First-principles data

## TaMo2ReS4Te4 (Pm)
DFT-PBEsol results
remark: doubtful: it includes the strain energy of another functional's geometry
enthalpy of mixing ΔH$_{mix}$ from the Pm end members Mo$_3$ReS$_4$Te$_4$ and Ta$_3$ReS$_4$Te$_4$: -17.04 meV/atom

## GeSi3C3Sn (R3m)
DFT-r2SCAN results
near-Fermi-level density of states (DOS, window half-width ≈ 0.2 eV): 0.121 states/eV per atom

## HfZrSi$_2$Se$_2$ (Imma, orthorhombic)
PET-OMAD-S+D3(BJ) (machine-learned potential) results
arithmetic mean of the Voigt and Reuss shear moduli: 85.01 GPa
VRH Young's modulus: 208.3 GPa
ω$_{max}$(Γ) of the simulation cell: 383.2 cm⁻¹
enthalpy of mixing ΔH$_{mix}$ from the P4/nmm end members ZrSiSe and HfSiSe: 0.565 meV/atom
Hill-averaged Poisson ratio: 0.225
longitudinal sound speed in the polycrystalline material: 5.536 km/s

## (1 0 0) thorium diantimonide surface (P4/nmm, tetragonal), 8.7 Å film
DFT-r2SCAN results
electron work function: 4.92 eV

## InGaNAs (P3m1, trigonal)
DFT-PBEsol results
unit-cell parameter a: 3.752 Å
cell length c: 6.185 Å
theoretical density: 6.023 g/cm3
average distance from each atom to its closest neighbor: 2.131 Å
minimum distance between any two atoms: 1.946 Å

## (1 1 1) wolfram surface, 3.6 Å film
DFT-r2SCAN results
E$_{surf}$: 3.77 J/m²
measured: W (Im-3m): mean surface energy 2.8 J/m² (crystal-vapor)

## HfSi2N4 (Cc), C substituting for N (site 1 of 4), 1 in 16
RPBE results
remark: doubtful
net spin magnetisation per cell: 1 Bohr magnetons

## (11$\bar{2}$0) Sn$_3$CGe$_2$ surface (P3m1, trigonal), 4.1 Å film
DFT (LDA) results
ionization energy: 4.84 eV

## CoNiSi2 (Pmc21), (010) surface, 17.2 Å film
SevenNet-l3i5 (machine-learned potential) results
E$_{surf}$: 2.66 J/m²

## 2H-WTe2 (P63/mmc), sheet, 2 layers
PBE+SOC results
electron affinity (EA): 3.63 eV

## Al$_5$PSb$_3$As (Cm, monoclinic)
DFT-PBEsol results
average distance between As and its 4 nearest neighbours: 2.486 Å
average distance between Sb and its 4 nearest neighbours: 2.649 Å

## HfGeSi$_2$N$_4$O$_2$ (P1, triclinic)
DFT-PBEsol results
remark: doubtful: it includes the strain energy of another functional's geometry
formation energy per atom: -1.43 eV per atom

## ecandrewsite (zinc metatitanate), (0001) surface, 13.8 Å film
DFT-PBEsol results
ionization energy: 6.43 eV

## (0001) 2H-gold surface, 21.9 Å film
DFT-r2SCAN results
electron work function: 5.18 eV
measured: Au (Fm-3m): work function 4.9 eV (value at 0 K)

## HfZr$_5$N$_6$ (P2/m, monoclinic), neutral oxygen at an interstitial site (O$_{i}$), 24-atom cell, from the pure elements
DFT-r2SCAN results
defect formation enthalpy ΔH$_f$: -0.60 eV

## (1 0 0) Si$_2$CGe surface (P$\bar{4}$m2, tetragonal), 12.2 Å film
optB88-vdW results
remark: doubtful
electron work function: 4.48 eV

## TaMoS$_2$Se$_2$ (P$\bar{6}$m2, hexagonal), iron substituting for tantalum (Fe$_{Ta}$), 1 in 4
r2SCAN+rVV10 results
near-Fermi-level density of states (DOS, window half-width ≈ 0.4 eV): 0.243 states/eV per atom

## Pd$_2$As$_3$P (P1, triclinic)
DFT (LDA) results
theoretical density: 7.160 g/cm3
average distance from each atom to its closest neighbor: 2.335 Å
unit-cell parameter a: 4.579 Å
unit cell dimension b: 4.599 Å
cell length c: 5.996 Å
average distance between As and its 4 nearest neighbours: 2.403 Å

## CaC2-I (I4/mmm), (110) surface, 13.5 Å film
SevenNet-l3i5 (machine-learned potential) results
E$_{surf}$: 0.33 J/m²

## bulk Janus 3R-MoSSe, freestanding sheet, 4 layers
DFT (LDA) results
remark: doubtful
ionization energy: 5.78 eV

## In$_2$AlP$_2$Sb (P3m1, trigonal), tellurium substituting for phosphorus (Te$_{P}$) (next to 1 Al and 3 In), 1 in 8
PBE+D4 results
near-Fermi-level density of states (DOS, window half-width ≈ 0.4 eV): 0.180 states/eV per atom

## ZrTiSe$_4$ (P2/m, monoclinic), freestanding sheet, 2 layers
PBE+D3(BJ) results
cleavage energy: 0.53 J/m²

## calcium scandium ruthenium oxide Ca₂ScRuO₆ (R3̄)
HSE03 results
largest on-site spin moment: 2.177 Bohr magnetons

## K$_4$IBr$_2$Cl (I4/mmm, tetragonal)
DFT-PBE results
calculated energy band gap: 3.98 eV